When the V_{Ga}–Be_{Ga} center in wurtzite GaN (space group P6_3mc, no. 186) (charge -1, spin 3/2, about C1 symmetry, nucleus: Ga with 4 N at 1.92 to 1.95 Å, 5.23 Å from the atom with the most spin) is calculated with PBEsol on HSE06 geometries, the CQ(⁶⁹Ga) is 9.40 MHz and the atomic spin population (Voronoi partitioning) is -0.002 electrons.

When H2 on the (0001) surface of ruthenium precovered with 2.9 PF3 species per nm² (lateral cell area: 1.02 nm²) is calculated with optB88-vdW//rev-vdW-DF2 (remark: the same calculation in rev-vdW-DF2 missed its lab check on clean surfaces), the Ead (negative = bound) is -0.46 eV.

When HCOOH* → COOH* + H* on Mo(110) precovered with 1.8 CH2CHCHCH2/nm² (lateral cell area: 1.12 nm²) is calculated with optB88-vdW//rev-vdW-DF2 (remark: the same calculation in rev-vdW-DF2 missed its lab check on clean surfaces' barriers; the layer has a lower arrangement that the search missed; the barrier may be too high, as the path starts above the reactants' lowest state; any barrier to entering the layer is left out), the ETS relative to the gas-phase reactant is -1.26 eV.

We ran PBEsol on HSE06 geometries on the P_{Si}–P_{Si} center in zircon-type HfSiO4 (charge -1, spin 1/2, about C1 symmetry, nucleus: Hf with 8 O at 2.11 to 2.34 Å, 3.78 Å from the atom with the most spin) (remark: this charge is never the stable one) and found that its atomic spin population (Voronoi partitioning) is 0.027 electrons.

When the reactant complex (RC) of the protolysis MoO(OH)Cl3(g) + H2O(g) → MoO(OH)2Cl2(g) + HCl(g) (multiplicity: singlet) is calculated with ωB97X-D3(BJ), the entropy change from the isolated reactants at 298 K and 1 bar is -150.6 J/(mol K) and the overall charge on the first reactant's atoms by Hirshfeld (stockholder) partitioning is -0.14 e.

We ran harmonic transition-state theory on RPBE//rev-vdW-DF2 on the reaction Ir(C2H4)2(acac)* → Ir(CH3C(O)CC(CH3)O)(C2H4)2* + H* on Ir(211) precovered with 4.4 Al per nm² (1.82 nm² cell, acac: acetylacetonate) (remark: an adsorbed state may be short-lived; the barrier may be far too high, as the path may not begin at the reactant's lowest pose; may be too fast, as any rise to the separated fragments isn't counted) and found that its log10 k_fwd (s⁻¹) at 200 °C is 13.0, its log10 k_fwd (s⁻¹) at 300 °C is 13.1 and its log10 k_fwd (s⁻¹) at 400 °C is 13.1.

We ran LAK on r²SCAN geometries on a Zn atom (bonded to 4 O; 2.75 Å from the defect) at interstitial H (charge -1; as a hydroxyl; nearest metals Zn at 2.5 Å, Zn at 2.5 Å, Zn at 2.5 Å, Zn at 2.8 Å and Ga at 3.2 Å) in amorphous multicomponent oxide with In, Ga and Zn cations in a mole ratio of 1:1:4 (remark: such values missed their lab check; a learned potential made the glass; it may ionize in a larger cell; metals trap two of the electrons, and in HSE06 such forms are almost never as stable as charge +1) and found that its ⁶⁷Zn NMR quadrupolar coupling parameter C_Q is -18.4 MHz.

When an O atom (bonded to 3 Ga at 1.83 to 2.01 Å) (the lower in coupling of 2 such) in amorphous Ga2O3 (defect-free, quenched sample 8) is calculated with LAK on r²SCAN geometries (remark: such values missed their lab check; a learned potential made the glass), the ¹⁷O quadrupole coupling constant (C_Q) is 4.36 MHz.

When the reaction Ge-Ge + H2O → Ge-OH + H-Ge of one molecule with one Ge-Ge bond in a-GeSe (at one 2.65 Å bond picked for a low transition state, with the attacked Ge bonded to 2 Se and 2 Ge, and the leaving Ge to 2 Se and 2 Ge at angles of 99°, 108° and 140° to the bond, in the product) is calculated with r²SCAN+rVV10 (remark: a learned potential made the glass), the Ge–Ge distance between the attacked center and the leaving atom is 4.27 Å, the distance between the attacked Ge and the O of the molecule is 1.83 Å, the separation of the migrating hydrogen from the molecule-derived oxygen is 1.61 Å and the separation between the departing germanium and the hydrogen being transferred is 1.55 Å.

We ran DFT-PBEsol on interstitial B at the (112)[1-10] symmetric tilt grain boundary in C11b MoSi2 (solute coverage 1.22 atoms/nm²) (remark: not checked against measurements) and found that its ΔE_seg, most stable site, referenced to the like site in bulk MoSi2 (negative for binding) is -1.48 eV.

When an H atom (neighbours Zn at 1.60 Å (which has 3 O), Zn at 1.67 Å (3 O); nearest O at 2.58 and 2.85 Å) at interstitial H (charge -1; as H on metal; nearest metals Zn at 1.6 Å, Zn at 1.7 Å, Ga at 2.7 Å, Zn at 3.0 Å and Ga at 3.5 Å) in amorphous gallium-zinc oxide (1:2 Ga:Zn) is calculated with DFT-r2SCAN (remark: such values missed their lab check, which had only other elements; a learned potential made the glass; usually not the lowest form at this charge; includes a lasting rearrangement of the glass), the ²H quadrupole coupling constant C_Q is 0.067 MHz and the electric-field-gradient (EFG) asymmetry η is 0.59.

We ran HSE06 on r²SCAN+rVV10 geometries on a single TiOF2 sheet adopting the NbOI2 crystal structure (initialized with a polar distortion and relaxed) (remark: not checked against measurements; the polar form is unstable; another form is lower than the polar one) and found that its vacuum-aligned VBM at Γ (upper-side vacuum) is -9.190 eV and its conduction band minimum at Γ relative to the top vacuum level is -4.477 eV.

When gaseous IrO2Br2 (name: dibromodioxoiridium) is calculated with G0W0@ωB97X-D3(BJ)//ωB97X-D3(BJ) (remark: not checked against measurements), the ionization energy of occupied level 7, counted from the highest, degenerate levels grouped is 11.7 eV, the ionization energy of occupied level 8, counted from the highest, degenerate levels grouped is 11.8 eV, the ionization energy of occupied level 9, counted from the highest, degenerate levels grouped is 12.3 eV, the ionization energy of occupied level 10, counted from the highest, degenerate levels grouped is 12.7 eV, the ionization energy of occupied level 11, counted from the highest, degenerate levels grouped is 12.8 eV and the ionization energy of occupied level 12, counted from the highest, degenerate levels grouped is 13.0 eV.

When diffusion of interstitial S in Ta (space group P4_2/mnm, no. 136) is calculated with r²SCAN+rVV10 on rescaled r²SCAN geometries (remark: not checked against measurements), the Em (3D diffusion, without ZPE) is 1.19 eV and the Em for 3D diffusion (incl. r2SCAN ZPE) is 1.18 eV.

When (Bi, Sc) co-substituted perovskite SrTiO3 (1 Bi on Sr sites and 1 Sc on Ti sites per 8 formula units) (one quasi-random cell, stress-free, space group R3) is calculated with r²SCAN+rVV10 (remark: not checked against measurements), the mean strontium–ligand distance is 2.709 Å, the minimum Sr bond distance d_min is 2.535 Å, the effective CN of Sr atoms is 10.3, the maximum strontium offset with respect to its site in the ideal structure is 0.16 Å, the mean bismuth–ligand distance is 2.391 Å and the minimum Bi bond distance d_min is 2.284 Å.

When Si diffusion in the Cu bulk is calculated with RPBE (remark: the same calculation in r2SCAN missed its lab check), the diffusion barrier of the Si_CuV_Cu pair is 0.65 eV.

We ran B3LYP-D4/C-PCM on TS2 for Si–O bond cleavage in Si(OSiH3)F2-OSiH3 (SiO2 cluster model) by aqueous OH⁻ (no further explicit waters, etchant at 1 mol/L, associative path; at this point: Si-O breaks and H transfer) and found that its Si-O bond distance (bond to the leaving group) is 2.570 Å and its abs(ν_imag) is 155 cm⁻¹.

We ran DFT-r2SCAN on an O atom (bonded to 3 Ga; 2.92 Å from the defect) at an O vacancy holding one H (charge +1; as H on metal; the missing O was bonded to 3 Ga; nearest metals Ga at 1.7 Å, Ga at 2.0 Å, Ga at 2.3 Å, Ga at 3.3 Å and In at 3.5 Å) in amorphous indium-gallium oxide (1:1 In:Ga) (remark: such values missed their lab check; a learned potential made the glass) and found that its ¹⁷O quadrupole coupling constant (C_Q) is 6.33 MHz and its electric-field-gradient (EFG) asymmetry η is 0.25.

We ran binary-encounter-Bethe (BEB) theory on G0W0 levels//ωB97X-D3(BJ) on gaseous GeF4(OMe2) (name: (dimethyl ether)tetrafluorogermanium) (remark: not checked against measurements) and found that its Maxwellian-averaged ionization rate coefficient at an electron temperature of 2 eV is 5.8e-17 m³/s, its Maxwellian-averaged ionization rate coefficient at an electron temperature of 3 eV is 8.6e-16 m³/s, its Maxwellian-averaged ionization rate coefficient at an electron temperature of 5 eV is 9e-15 m³/s and its Maxwellian-averaged ionization rate coefficient at an electron temperature of 10 eV is 6.7e-14 m³/s.

When a P vacancy with added O near the interface of Al2O3 on In-terminated InP(001) (2.0 Å into the InP from interface 1, the upper cation-terminated (001) face of InP against Al2O3) is calculated with DFT-HSE06 (remark: one site in one model), the net spin moment of the cell at charge +1 is 0.00 μ_B, the minimum bond length at the O atom (O–In bond), charge state +1 is 2.051 Å and the net atomic charge on the O atom from IAO population analysis, charge state +1 is -0.82 e.

We ran DFT-r2SCAN on Rh Σ5 (001) twist GB (fcc) with Nb (one solute per 0.72 nm² of boundary area) (remark: not checked against measurements) and found that its E(solute at its most stable site on either fracture surface) − E(solute on a substitutional site in bulk Rh) is -0.42 eV.

We ran r²SCAN+rVV10 on the ligand transfer F* + AlCl3 → Cl* + AlFCl2, which hands Cl to the added Zr atom (originally bonded to 6 F) on β-ZrF4(100) + 1 ZrF4 unit (A = 1.54 nm² per surface cell) and found that its d(Cl–Zr) of the new bond in the product is 2.62 Å.

When a Si atom (bonded to 2 H and 2 I, and to N of the surface) of intact adsorbed SiH2I2 on clean cubic TaN(100) in a distorted geometry (θ = 0.65 nm⁻²) is calculated with RPBE ΔSCF on r²SCAN+rVV10 geometries (remark: not checked against measurements; the thin slab distorts; the surface is metastable, as it has a lower form; the slab is probably too thin, so it may be 0.4 eV off; at best metastable, as a reacted form is lower), the Si 2p3/2 CLS (reference: Si bonded to 2 H and 2 I in SiH2I2 gas, adsorbate-free surface WF added) is -2.94 eV.

When an I atom (bonded to Hf, and to Co and Si of the surface; one of 2 alike) of intact adsorbed HfI4 on bare CoSi2(111) slab whose topmost trilayer is Si–Co–Si (θ = 0.91 nm⁻²) is calculated with RPBE ΔSCF on r²SCAN+rVV10 geometries (remark: not checked against measurements; at best metastable, as a reacted form is lower), the ΔBE(I 3d5/2) vs. I bonded to Hf in HfI4(g) (adsorbate-free surface work function Φ added) is -1.33 eV.